CrHf₂Ir (space group P4/mmm, no. 123) by MACE-MPA-0 (machine-learned potential) → elastic constant C44 67.42 GPa, Poisson's ratio (Hill average) 0.312, longitudinal speed of sound in a polycrystal 4.067 km/s, transverse speed of sound in a polycrystal 2.125 km/s, elastic Debye temperature 274.9 K
ordered IrIn₀.₅Ga₀.₅ (space group P4/mmm, no. 123) by MACE-MPA-0 (machine-learned potential) → elastic constant C44 63.51 GPa, Poisson's ratio (Hill average) 0.358, longitudinal speed of sound in a polycrystal 4.427 km/s, transverse speed of sound in a polycrystal 2.082 km/s, elastic Debye temperature 279.0 K
TiV₂ (space group P6₃/mmc, no. 194) by MEAM (force field) → elastic constant C44 57.56 GPa, Poisson's ratio (Hill average) 0.325, longitudinal speed of sound in a polycrystal 6.524 km/s, transverse speed of sound in a polycrystal 3.324 km/s, elastic Debye temperature 450.3 K
HSe₂Ta (space group Cm, no. 8) by r²SCAN+D3(BJ) → elastic constant C44 12.87 GPa, Poisson's ratio (Hill average) 0.236
Hf2MoRu (space group P4/mmm) by PET-OMat-S (machine-learned potential) → elastic constant C44 60.93 GPa, Poisson's ratio (Hill average) 0.337, longitudinal speed of sound in a polycrystal 4.481 km/s, transverse speed of sound in a polycrystal 2.220 km/s, elastic Debye temperature 285.0 K
FeMnNi₆ (space group P4/mmm, no. 123) by MEAM (force field) → elastic constant C44 101.0 GPa, Poisson's ratio (Hill average) 0.302
ordered Cs₀.₅Rb₀.₅CaBi (space group P4mm, no. 99) by r2SCAN → elastic constant C44 5.13 GPa, Poisson's ratio (Hill average) 0.283, longitudinal speed of sound in a polycrystal 2.536 km/s, transverse speed of sound in a polycrystal 1.395 km/s, elastic Debye temperature 130.7 K
ordered Hf₀.₆Zr₀.₄C (space group I4/mmm, no. 139) by SevenNet-0 (machine-learned potential) → elastic constant C44 122.3 GPa, Poisson's ratio (Hill average) 0.247, longitudinal speed of sound in a polycrystal 6.708 km/s, transverse speed of sound in a polycrystal 3.888 km/s, elastic Debye temperature 548.9 K